Computed values

At the DFT-r2SCAN level, MgTiPtCu (space group F-43m) shows a states at the Fermi level per eV per atom of its element (Ti 3d) of 1.84, a states at the Fermi level per eV per atom of its element (Pt 5d) of 0.23 and a states at the Fermi level per eV per atom of its element (Cu 3d) of 0.23.
According to DFT-r2SCAN, CaCo2B2 (space group Fddd) has a states at the Fermi level per eV per atom of its element (Ca 3d) of 0.11, a states at the Fermi level per eV per atom of its element (Co 3d) of 0.28 and a states at the Fermi level per eV per atom of its element (B 2p) of 0.12.
According to r2SCAN+rVV10, C14H14MoO6 (space group P-1) has a hole mass (at 5° from c) of 20 m_e.
At the DFT-r2SCAN level, SrLa4ON4 (space group I4/m) shows a bulk modulus of 117 GPa.